Simulation summary

## In2GaAlO6 (space group P-6m2, #187), +3.6% biaxial strain in the (0001) plane
DFT (PBEsol) results
E(ε) − E(0): 24.86 meV/atom
mean in-plane stress (negative in compression): 9.248 GPa